{"formula": "SrAgSbSe3", "sg": "P21/m", "xc": "r2SCAN+SOC", "SOC-induced valence-band spin splitting [meV]": 0.00, "spin-splitting coefficient αVB [eV Å]": 0.00, "conduction-electron spin splitting [meV]": 0.00, "spin-splitting strength α in the conduction band [eV Å]": 0.00}
{"formula": "triclinic CdC2O2N2H6I2", "sg": "No. 2", "xc": "r2SCAN+rVV10", "mean atomic volume [Å3/atom]": 15.0}
{"formula": "monoclinic K2NaCo2F7", "sg": "No. 5", "xc": "r2SCAN+U", "ΔEf [eV per atom]": -2.69}
{"formula": "hexagonal Ba2Zn2Bi2O", "sg": "No. 194", "xc": "r2SCAN+rVV10", "modulus of elasticity in shear [GPa]": 30.3, "tensile modulus [GPa]": 75.0, "Poisson's ratio": 0.24, "ρ_calc [g cm⁻³]": 7.29, "bulk modulus of elasticity [GPa]": 46.9, "universal anisotropy": 0.16}